DFT results

| crystal | symmetry | case | method | volume [Å³ per atom] |
|---|---|---|---|---|
| HfTi2NbN4 | #25 | external pressure of 1.5 GPa | DFT (PBE) | 10 |